Crystal  System  Theory  Remark  0 K bond dissociation energy [eV]
the gas-phase dissociation AlH2Ph → AlHPh + H  -  r2SCAN-D4//ωB97X-D3(BJ)  not checked against measurements  3.46
reaction Hf(SiH₃)₄(g) → Hf(SiH₃)₃(g) + SiH₃(g)  -  B2GP-PLYP-D3(BJ)//ωB97X-D3(BJ)  not checked against measurements  2.59
dissociation of C₂H₅I into C₂H₅ and I in the gas phase  parent molecule: iodoethane  r2SCAN-D4//ωB97X-D3(BJ)  not checked against measurements  2.18
dissociation of SiF₂(NH₂) into SiF(NH₂) and F in the gas phase  -  ωB97M-V//ωB97X-D3(BJ)  not checked against measurements  4.35
dissociation of HfOCl into HfCl and O in the gas phase  -  B2GP-PLYP-D3(BJ)//ωB97X-D3(BJ)  not checked against measurements; spin-contaminated  7.66
gas-phase dissociation n-C5H12 → nPr + C2H5  parent molecule: pentane  r2SCAN-D4//ωB97X-D3(BJ)  not checked against measurements  3.30
gas-phase dissociation La(SMe)3 → La(SMe)2 + SMe  -  PBE0-D3(BJ)//ωB97X-D3(BJ)  not checked against measurements  3.80
dissociation of IrF₃ into IrF₂ and F in the gas phase  -  ωB97M-V//ωB97X-D3(BJ)  not checked against measurements  2.99
dissociation of MnBr₃ into MnBr₂ and Br in the gas phase  -  CCSD(T)//ωB97X-D3(BJ)  not checked against measurements  0.97
gas-phase dissociation PMe2(NCO) → PMe2 + NCO  -  B2GP-PLYP-D3(BJ)//ωB97X-D3(BJ)  not checked against measurements  3.95
the gas-phase dissociation SiHCl2Br → SiHCl2 + Br  -  PBE0-D3(BJ)//ωB97X-D3(BJ)  not checked against measurements  3.89
gas-phase dissociation MgHEt → MgH + C2H5  -  ωB97M-V//ωB97X-D3(BJ)  not checked against measurements  2.47